{"formula": "Bi2GaIn", "sg": "P4/mmm, #123", "case": "(001) in-plane biaxial strain of +4.5%", "xc": "MS2", "calculated band gap Eg [eV]": 0.00}
{"formula": "Nb2Zr4CN5", "sg": "P-3m1, #164", "xc": "r²SCAN", "mass per unit volume [g cm⁻³]": 7.479, "average nearest-neighbor distance ⟨dNN⟩ [Å]": 2.242, "cell parameter a [Å]": 3.129, "cell length c [Å]": 16.57, "average Zr-site bond length (6 nearest neighbors) [Å]": 2.297}
{"formula": "SnHfSeS3", "case": "ultrathin sheet, uniaxial strain of +2% parallel to the shortest primitive vector, no Poisson relaxation", "xc": "CHGNet 0.3.0 (machine-learned potential)", "energy relative to the unstrained structure [meV/atom]": 1.407, "uniaxial stress (tension positive) [N/m]": 0.549}
{"formula": "Ga5InTe5Se", "case": "ultrathin sheet, both in-plane lattice constants changed by +0.75%", "xc": "r²SCAN", "remark": "doubtful", "valence band maximum below the vacuum level [eV]": 5.57}
{"formula": "3R-tungsten disulphide", "sg": "R3m, #160", "case": "(0001) in-plane biaxial strain of -2.25%", "xc": "PBEsol+D3(BJ)", "average electron effective mass [m0]": 0.41}
{"formula": "lead metastannate", "sg": "R3c, #161", "xc": "GGA-PBE", "remark": "doubtful: the cells may differ in a second way, such as a distortion that only some of them made, so their differences needn't come from the stated change", "average nearest-neighbor distance ⟨dNN⟩ [Å]": 2.181}
{"formula": "tetragonal perovskite strontium tin oxide", "case": "under biaxial strain of +3% in the (100) plane, other dimensions fixed", "xc": "GGA-PBEsol", "energy relative to the unstrained structure [meV/atom]": 24.15, "average in-plane normal stress (+ tensile, − compressive) [GPa]": 9.328}
{"formula": "Hg2SrPAs", "sg": "P4mm, #99", "xc": "GGA-PBEsol", "calculated band gap Eg [eV]": 0.00}
{"formula": "bcc elemental iron", "sg": "Im-3m, #229", "xc": "GGA-PBE", "total magnetic moment per atom [Bohr magnetons per atom]": 2.23, "observed": "saturation moment per atom = 2.218 μB (0 K)"}
{"formula": "Sn2Ti2S5Te3", "sg": "Pm, #6", "case": "(001) in-plane biaxial strain of -1.2%", "xc": "PBE+D3(BJ)", "cell parameter a [Å]": 6.412, "b [Å]": 3.579, "cell length c [Å]": 12.23, "mass per unit volume [g cm⁻³]": 5.184, "average nearest-neighbor distance ⟨dNN⟩ [Å]": 2.547, "minimum distance from Ti to its nearest neighbors [Å]": 2.360}
{"formula": "Ce2BeAs2Te", "sg": "P-6m2, #187", "case": "under an applied pressure of 6 GPa", "xc": "r²SCAN", "highest spin magnetic moment among all atomic sites [Bohr magnetons]": 0.931}
{"formula": "chalcopyrite silver aluminum diselenide", "sg": "I-42d, #122", "xc": "PET-MAD-S 1.6 (machine-learned potential)", "remark": "without LO-TO splitting", "highest-frequency Γ mode without LO–TO splitting [cm^-1]": 354}